DFT results

- amorphous SiO2 with 4.1 OH groups/nm², C atom (in a molecule with no bond to the surface; bonded to H, N and 2 C; one of 2 alike) of intact adsorbed SiH3(NiPr2), coverage 0.69 per nm²: PBEsol ΔSCF on r2SCAN+rVV10 geometries (remark: not checked against measurements; one small patch, and a learned potential made the glass; the surface is metastable, as it has a lower form; at best metastable, as a reacted form is lower) core-level C 1s binding-energy shift (relative to C bonded to H, N and 2 C in gaseous SiH3(NiPr2)) 0.12 eV
- HfO2(-111) (monoclinic, clean surface), C atom (bonded to 3 H and N; one of 4 alike) of intact adsorbed SiMe2(NMe2)2, coverage 0.76 per nm²: HSE06 ΔSCF on r2SCAN+rVV10 geometries (remark: not checked against measurements; at best metastable, as a reacted form is lower) C 1s BE shift referenced to C attached to 3 H and one N in BDMADMS vapor 0.08 eV
- bare (0001)-oriented ruthenium surface, C atom (bonded to 3 C, and to Ru of the surface) of intact adsorbed benzaldehyde, coverage 0.99 per nm²: r2SCAN ΔSCF on r2SCAN+rVV10 geometries (remark: not checked against measurements) core-level C 1s binding-energy shift (relative to C bonded to 3 C in gaseous benzaldehyde, after adding the adsorbate-free surface's work function) -0.99 eV, initial-state part of the C 1s shift (relative to C bonded to 3 C in gaseous benzaldehyde, after adding the adsorbate-free surface's work function) 1.94 eV, final-state (screening) part of the C 1s shift (relative to C bonded to 3 C in gaseous benzaldehyde, after adding the adsorbate-free surface's work function) -2.93 eV